Calculated properties

Q: What does TPSS give for a (101̄0)-oriented surface of HfSiO₄ (hafnium silicate) (P6₃mc) (5.1 Å film) (remark: doubtful: it includes the strain energy of another functional's geometry)?
A: The surface energy is 0.43 J/m².

Q: What does GGA-PBE give for the AlInS₃ (101̄0) surface (R3̄) (7.3 Å film)?
A: The surface energy is 0.17 J/m².

Task: estimate the PW91 result for the θ-tantalum nitride (112̄0) surface (P6̄m2) (10.2 Å film) (remark: doubtful: it includes the strain energy of another functional's geometry).
Answer: surface energy 3.30 J/m²

Task: estimate the PET-OMat-S (machine-learned potential) result for the InNi₂Sb (100) surface (Pmn2₁) (7.7 Å film).
Answer: surface energy 1.04 J/m²

Q: What does revPBE give for the (111) surface of Na2Te (Fm-3m) (4.1 Å film) (remark: doubtful: it includes the strain energy of another functional's geometry)?
A: The surface energy is 0.13 J/m².

Task: estimate the PBE+D3 result for a (111)-oriented surface of cuprite (cuprous oxide) (4.9 Å film) (remark: doubtful: it includes the strain energy of another functional's geometry).
Answer: surface energy 1.07 J/m²

Experiment gives Ni (Fm-3m) a mean surface energy of 2.28 J/m² (solid-vapor surface).
Task: estimate the EAM (force field) result for the (110) surface of Ni (Fm-3m) (3.7 Å film).
Answer: surface energy 1.72 J/m²

Q: What does r2SCAN+rVV10+SOC give for the (11-20) surface of PbSnSe2 (R-3m) (17.3 Å film) (remark: doubtful: it includes the strain energy of another functional's geometry)?
A: The surface energy is 0.41 J/m².